Calculated properties

Within rev-vdW-DF2, Mo(cyclo[C(CHCH3)CHCHCHCHCH]) adsorbed on Mo(110) is found to have a length of the Mo–H bond in the adsorbed state of 2.12 Å.